Compound; Space group; Case; Method; Result; measured
Na4Th3Te8; R-3m; -; r2SCAN+rVV10; net magnetization 0.0 Bohr magnetons per atom; -
defect chalcopyrite ZnIn2Se4; -; -; HSE06; calculated energy gap 1.9 eV; band gap = 1.82 eV (defect chalcopyrite, 298 K)
Ce7N8Te2; C2/m; (001) facet; r2SCAN+rVV10; surface formation energy 1.0 J m⁻²; -
Na2SnTeO6; P-31c; -; r²SCAN; "theoretical density 4.88 g cm⁻³; formation energy ΔE_cp relative to the most competing phases 33 meV atom⁻¹; cohesive energy per atom 4.12 eV atom⁻¹"; -